Simulation summary

DFT-r2SCAN gives Ba2Pd6Sb (#12) an intraband plasma frequency of 3.41 eV, a v_F,rms of 4.00 ×10⁵ m/s, a figure of merit ρ_0λ of 18.8 ×10⁻¹⁶ Ω m², a plasma frequency along the direction where it is lowest of 2.82 eV, a maximum plasma frequency of 4.29 eV and a resistivity scaling figure of merit ρλ for the best axis of 12.3 ×10⁻¹⁶ Ω m². DFT-r2SCAN gives La2NiRh4Ge3 (#115) a ρλ product along the least favorable axis of 104 ×10⁻¹⁶ Ω m². r²SCAN+rVV10 gives Rb3Y3ZrTe8 (#166) a mean Rb Bader volume of 29.9 Å3, a mean Y Bader volume of 16.4 Å3, a mean Zr Bader volume of 15.6 Å3 and a mean Te Bader volume of 49.3 Å3. DFT-r2SCAN gives ScTaNb4 (#2) a Sc 3d contribution to N(E_F) in states per eV per Sc atom of 0.88, a Ta 5d contribution to N(E_F) in states per eV per Ta atom of 1.01 and a Nb 4d contribution to N(E_F) in states per eV per Nb atom of 1.03. DFT-r2SCAN predicts that CuTi2Te4 (#227) has an average on-site plus induced spin moment μ_s per Ti of 0.52 μ_B. DFT-r2SCAN predicts that AgBiCr2O8 (#164) has a conduction-band effective mass of 2.20 m_0. r²SCAN+rVV10 gives C10H10N2O6 (#14) a 2p-projected electron count per C site in the occupied bands of 2.4, a mean energy of the filled carbon 2p states measured from the valence band edge of -5.76 eV, a 1s-projected electron count per H site in the occupied bands of 0.6, a mean energy of the filled hydrogen 1s states measured from the valence band edge of -6.38 eV, a 2p-projected electron count per O site in the occupied bands of 4.6 and a mean energy of the filled oxygen 2p states measured from the valence band edge of -3.98 eV. DFT-r2SCAN predicts that La2NiSi (#11) has a second-order elastic constant C44 of 6.9 GPa, a second-order elastic constant C55 of 9.3 GPa, a second-order elastic constant C66 of 23.4 GPa, a second-order elastic constant C15 of -0.4 GPa, a second-order elastic constant C25 of -1.2 GPa and a second-order elastic constant C35 of -6.6 GPa.